We ran PBEsol on HSE06 geometries on Na on Zn's site next to S on O's site in wurtzite ZnO (P63mc) (charge 0, spin 1/2, about C3v symmetry, nucleus: Zn with 4 O at 1.96 to 1.98 Å, 4.58 Å from the atom with the most spin, mean of 6 alike) (remark: this charge is never the stable one; not a gapped ground state in this method) and found that its CQ(⁶⁷Zn) is 2.73 MHz and its atomic spin population (Voronoi partitioning) is 0.003 electrons.